First-principles data

* Y2Te3 (yttrium sesquitelluride) in Fddd, 600 K: r2SCAN+rVV10 50% thermal conductivity accumulation frequency 30 1/cm, 90% thermal conductivity accumulation frequency 83 1/cm
* Gd2MoO3(SeO3)3 in P-1, 300 K: DFT (r2SCAN) 50% thermal conductivity accumulation frequency 42 1/cm, 90% thermal conductivity accumulation frequency 102 1/cm
* Ba2GaSnAs in P21/m, 300 K: r2SCAN+rVV10 50% thermal conductivity accumulation frequency 31 1/cm, 90% thermal conductivity accumulation frequency 74 1/cm
* CoNb2S6 in P-1, 300 K: r2SCAN+rVV10 50% thermal conductivity accumulation frequency 74 1/cm, 90% thermal conductivity accumulation frequency 189 1/cm
* GdFeO3-type bismuth manganese trioxide, 300 K: r2SCAN+U 50% thermal conductivity accumulation frequency 59 1/cm, 90% thermal conductivity accumulation frequency 369 1/cm
* ZnFe(PO4)2 in P21/m, 300 K: r2SCAN+U 50% thermal conductivity accumulation frequency 54 1/cm, 90% thermal conductivity accumulation frequency 163 1/cm
* InGa2N3 in Cc, 600 K: DFT (r2SCAN) 50% thermal conductivity accumulation frequency 82 1/cm, 90% thermal conductivity accumulation frequency 204 1/cm
* Ba2CrWO6 in I4/mmm, 300 K: r2SCAN+U 50% thermal conductivity accumulation frequency 75 1/cm, 90% thermal conductivity accumulation frequency 309 1/cm
* Ba2CaWO6 (barium calcium tungsten oxide) in I4/m, 300 K: DFT (r2SCAN) 50% thermal conductivity accumulation frequency 107 1/cm, 90% thermal conductivity accumulation frequency 352 1/cm
* CsSb(PO4)2 in P-3, at 600 K: DFT (r2SCAN) 50% thermal conductivity accumulation frequency 67 1/cm, 90% thermal conductivity accumulation frequency 388 1/cm
* Ga3VO7 in R3m, 300 K: DFT (r2SCAN) 50% thermal conductivity accumulation frequency 67 1/cm, 90% thermal conductivity accumulation frequency 210 1/cm
* Sr2ZnBiN in P21/m, 600 K: r2SCAN+rVV10 50% thermal conductivity accumulation frequency 35 1/cm, 90% thermal conductivity accumulation frequency 88 1/cm
* GdVO4 in I41/a, at 600 K: DFT (r2SCAN) 50% thermal conductivity accumulation frequency 67 1/cm, 90% thermal conductivity accumulation frequency 300 1/cm
* alpha-beryllium dibromide, 300 K: r2SCAN+rVV10 50% thermal conductivity accumulation frequency 81 1/cm, 90% thermal conductivity accumulation frequency 188 1/cm
* BaCa2O3 in P-3m1, at 300 K: DFT (r2SCAN) 50% thermal conductivity accumulation frequency 82 1/cm, 90% thermal conductivity accumulation frequency 277 1/cm
* Nd2Te3 (neodymium sesquitelluride) in Pnma, 600 K: r2SCAN+rVV10 50% thermal conductivity accumulation frequency 43 1/cm, 90% thermal conductivity accumulation frequency 106 1/cm
* LuTiO3Cl in C2/m, 300 K: DFT (r2SCAN) 50% thermal conductivity accumulation frequency 55 1/cm, 90% thermal conductivity accumulation frequency 328 1/cm
* Sc6TeO12 in R-3, 300 K: DFT (r2SCAN) 50% thermal conductivity accumulation frequency 77 1/cm, 90% thermal conductivity accumulation frequency 238 1/cm
* chalcopyrite CdSnAs2 in I-42d, at 600 K: r2SCAN+rVV10 50% thermal conductivity accumulation frequency 28 1/cm, 90% thermal conductivity accumulation frequency 79 1/cm
* Ho2CuGe4O12 in P-1, 600 K: DFT (r2SCAN) 50% thermal conductivity accumulation frequency 53 1/cm, 90% thermal conductivity accumulation frequency 235 1/cm
* SrNbO3 in Pnma, at 300 K: DFT (r2SCAN) 50% thermal conductivity accumulation frequency 146 1/cm, 90% thermal conductivity accumulation frequency 391 1/cm
* Mo2O5 (molybdenum(V) oxide) in Pmmn, 300 K: r2SCAN+U+rVV10 50% thermal conductivity accumulation frequency 79 1/cm, 90% thermal conductivity accumulation frequency 330 1/cm
* LaSiBO5 in P31, 600 K: DFT (r2SCAN) 50% thermal conductivity accumulation frequency 64 1/cm, 90% thermal conductivity accumulation frequency 586 1/cm
* CsNdO2 in P63/mmc, 300 K: DFT (r2SCAN) 50% thermal conductivity accumulation frequency 68 1/cm, 90% thermal conductivity accumulation frequency 149 1/cm